gaseous IF3, name: iodine trifluoride
functional: binary-encounter-Bethe (BEB) theory on Hartree-Fock orbitals with an ωB97M-V threshold
remark: this method missed its lab check
peak total electron-impact ionization cross section: 6.58 Å²

gaseous ClCO, name: chloroformyl radical
functional: binary-encounter-Bethe (BEB) theory on G0W0 levels//ωB97X-D3(BJ)
remark: this method missed its lab check
peak total electron-impact ionization cross section: 6.20 Å²

gaseous AsFBr, name: bromofluoroarsenic
functional: binary-encounter-Bethe (BEB) theory on Hartree-Fock orbitals with an ωB97M-V threshold
remark: this method missed its lab check
peak total electron-impact ionization cross section: 8.08 Å²

gaseous H3PO3, name: phosphonic acid
functional: binary-encounter-Bethe (BEB) theory on G0W0 levels//ωB97X-D3(BJ)
remark: this method missed its lab check
peak total electron-impact ionization cross section: 8.44 Å²

gaseous ICN, name: cyanogen iodide
functional: binary-encounter-Bethe (BEB) theory on G0W0 levels//ωB97X-D3(BJ)
remark: this method missed its lab check
peak total electron-impact ionization cross section: 7.88 Å²

gaseous Rh(CO)(NO), name: carbonyl(nitrosyl)rhodium
functional: binary-encounter-Bethe (BEB) theory on G0W0 levels//ωB97X-D3(BJ)
remark: not checked against measurements
peak total electron-impact ionization cross section: 13.0 Å²
electron energy at the peak of the ionization cross section: 84 eV

gaseous InBr3, name: indium tribromide
functional: binary-encounter-Bethe (BEB) theory on G0W0 levels//ωB97X-D3(BJ)
remark: this method missed its lab check
peak total electron-impact ionization cross section: 16.2 Å²

gaseous SiF3(iPr-amd), name: (N,N'-diisopropylacetamidinato)trifluorosilane
functional: binary-encounter-Bethe (BEB) theory on G0W0 levels//ωB97X-D3(BJ)
remark: this method missed its lab check
peak total electron-impact ionization cross section: 31.1 Å²

gaseous Sn(hmds)(OH), name: (bis(trimethylsilyl)amido)(hydroxo)tin
functional: binary-encounter-Bethe (BEB) theory on Hartree-Fock orbitals with an ωB97M-V threshold
remark: this method missed its lab check
peak total electron-impact ionization cross section: 31.0 Å²

gaseous SiF(NMe2), name: (dimethylamido)fluorosilicon
functional: binary-encounter-Bethe (BEB) theory on Hartree-Fock orbitals with an ωB97M-V threshold
remark: this method missed its lab check
peak total electron-impact ionization cross section: 11.1 Å²

gaseous SeMe2, name: dimethylselenium
functional: binary-encounter-Bethe (BEB) theory on Hartree-Fock orbitals with an ωB97M-V threshold
remark: this method missed its lab check
peak total electron-impact ionization cross section: 10.4 Å²

gaseous GeH2(NH2)2, name: diaminogermane
functional: binary-encounter-Bethe (BEB) theory on Hartree-Fock orbitals with an ωB97M-V threshold
remark: this method missed its lab check
peak total electron-impact ionization cross section: 9.40 Å²

gaseous Y(NMe2)3, name: tris(dimethylamido)yttrium
functional: binary-encounter-Bethe (BEB) theory on G0W0 levels//ωB97X-D3(BJ)
remark: not checked against measurements
peak total electron-impact ionization cross section: 32.3 Å²
electron energy at the peak of the ionization cross section: 72 eV

gaseous GaOI, name: iodooxogallium
functional: binary-encounter-Bethe (BEB) theory on G0W0 levels//ωB97X-D3(BJ)
remark: this method missed its lab check
peak total electron-impact ionization cross section: 9.58 Å²

gaseous WCl3Br2, name: dibromotrichlorotungsten
functional: binary-encounter-Bethe (BEB) theory on G0W0 levels//ωB97X-D3(BJ)
remark: not checked against measurements
peak total electron-impact ionization cross section: 23.8 Å²
electron energy at the peak of the ionization cross section: 66 eV

gaseous GaF(NH2), name: amidofluorogallium
functional: binary-encounter-Bethe (BEB) theory on Hartree-Fock orbitals with an ωB97M-V threshold
remark: this method missed its lab check
peak total electron-impact ionization cross section: 6.18 Å²

gaseous AlI, name: aluminium monoiodide
functional: binary-encounter-Bethe (BEB) theory on G0W0 levels//ωB97X-D3(BJ)
remark: this method missed its lab check
peak total electron-impact ionization cross section: 9.85 Å²

gaseous WCl5(NEt2), name: pentachloro(diethylamido)tungsten
functional: binary-encounter-Bethe (BEB) theory on Hartree-Fock orbitals with an ωB97M-V threshold
remark: not checked against measurements
peak total electron-impact ionization cross section: 30.8 Å²
electron energy at the peak of the ionization cross section: 75 eV

gaseous GeFI2, name: fluorodiiodogermyl radical
functional: binary-encounter-Bethe (BEB) theory on Hartree-Fock orbitals with an ωB97M-V threshold
remark: this method missed its lab check
peak total electron-impact ionization cross section: 13.6 Å²

gaseous Ti(NEt2), name: (diethylamido)titanium
functional: binary-encounter-Bethe (BEB) theory on G0W0 levels//ωB97X-D3(BJ)
remark: not checked against measurements; a ground state's spin is unsure
peak total electron-impact ionization cross section: 20.4 Å²
electron energy at the peak of the ionization cross section: 68 eV

gaseous CrCp2, name: bis(cyclopentadienyl)chromium
functional: binary-encounter-Bethe (BEB) theory on G0W0 levels//ωB97X-D3(BJ)
remark: not checked against measurements
peak total electron-impact ionization cross section: 29.5 Å²
electron energy at the peak of the ionization cross section: 72 eV

gaseous SiH2(NsBu2), name: (di-sec-butylamido)dihydridosilicon
functional: binary-encounter-Bethe (BEB) theory on G0W0 levels//ωB97X-D3(BJ)
remark: this method missed its lab check
peak total electron-impact ionization cross section: 30.2 Å²

gaseous Te(SH), name: (sulfanyl)tellurium
functional: binary-encounter-Bethe (BEB) theory on G0W0 levels//ωB97X-D3(BJ)
remark: this method missed its lab check
peak total electron-impact ionization cross section: 10.2 Å²

gaseous GeFBr3, name: tribromofluorogermane
functional: binary-encounter-Bethe (BEB) theory on Hartree-Fock orbitals with an ωB97M-V threshold
remark: this method missed its lab check
peak total electron-impact ionization cross section: 14.1 Å²

gaseous Fe(cod), name: (1,5-cyclooctadiene)iron
functional: binary-encounter-Bethe (BEB) theory on Hartree-Fock orbitals with an ωB97M-V threshold
remark: not checked against measurements; spin-contaminated
peak total electron-impact ionization cross section: 23.6 Å²
electron energy at the peak of the ionization cross section: 76 eV

gaseous GaH2Et, name: ethyldihydridogallium
functional: binary-encounter-Bethe (BEB) theory on G0W0 levels//ωB97X-D3(BJ)
remark: this method missed its lab check
peak total electron-impact ionization cross section: 10.2 Å²

gaseous MnS2, name: manganese disulfide
functional: binary-encounter-Bethe (BEB) theory on G0W0 levels//ωB97X-D3(BJ)
remark: not checked against measurements; spin-contaminated
peak total electron-impact ionization cross section: 11.5 Å²
electron energy at the peak of the ionization cross section: 64 eV

gaseous GaCl2(OtBu), name: (tert-butoxo)dichlorogallium
functional: binary-encounter-Bethe (BEB) theory on G0W0 levels//ωB97X-D3(BJ)
remark: this method missed its lab check
peak total electron-impact ionization cross section: 22.0 Å²

gaseous YF2, name: yttrium difluoride
functional: binary-encounter-Bethe (BEB) theory on G0W0 levels//ωB97X-D3(BJ)
remark: not checked against measurements
peak total electron-impact ionization cross section: 7.14 Å²
electron energy at the peak of the ionization cross section: 86 eV

gaseous P(SiH3), name: (silyl)phosphorus
functional: binary-encounter-Bethe (BEB) theory on Hartree-Fock orbitals with an ωB97M-V threshold
remark: this method missed its lab check
peak total electron-impact ionization cross section: 8.57 Å²

gaseous Hf(vinyl)4, name: tetravinylhafnium
functional: binary-encounter-Bethe (BEB) theory on G0W0 levels//ωB97X-D3(BJ)
remark: not checked against measurements
peak total electron-impact ionization cross section: 26.9 Å²
electron energy at the peak of the ionization cross section: 68 eV

gaseous InHEt, name: ethylhydridoindium
functional: binary-encounter-Bethe (BEB) theory on G0W0 levels//ωB97X-D3(BJ)
remark: this method missed its lab check
peak total electron-impact ionization cross section: 11.5 Å²